Computed values

- RbMnBr3 [P63cm]: r2SCAN+U+rVV10 field gradient Vzz (Rb) 1.53 ×10²¹ V/m², field gradient's asymmetry (Rb) 0.29, quadrupole coupling size (Rb) 4.95 MHz, highest NQR line (Rb) 2.51 MHz
- GaSe₂ [P1, #1]: r2SCAN + spin-orbit coupling valence spin splitting 17 meV, conduction spin splitting 8 meV, conduction spin splitting coefficient α 0.19 eV Å
- Sm₃NiGaS₇ [P6₃, #173]: r2SCAN meta-GGA (remark: 4f levels left out) energy above hull 0.0 meV/atom, density 5.25 g/cm³, net moment without 4f moments 0.00 μB per formula unit
- Cs₂CuBr₄ [Pnma, #62]: r2SCAN+rVV10 net moment 0.00 μB per atom
- Y3NiRu [Pmmn]: r2SCAN meta-GGA resistivity times mean free path along worst axis 25.8 ×10⁻¹⁶ Ω m²
- Ca₃Cr₂Si₄O₁₄ [C2/c, #15]: r2SCAN+U elastic constant (C44) 37.5 GPa, elastic constant (C55) 66.5 GPa, elastic constant (C66) 64.3 GPa, elastic constant (C15) 13.1 GPa, elastic constant (C25) 16.7 GPa, elastic constant (C35) 7.5 GPa
- BaCuSb2 [P4/nmm]: r2SCAN+rVV10 wavelength (dip in reflectance) 520 nm, reflectance (dip in reflectance) 24 %
- AgCdBr₄ [P2/m, #10]: r2SCAN+rVV10 shifted to the HSE06 gap calculated onset above band gap 0.15 eV, onset of direct absorption at 10 per μm 1.13 eV, direct absorption at 589 nm 24 per μm, efficiency of an ideal solar cell 0.5 μm thick by direct absorption 26.4 %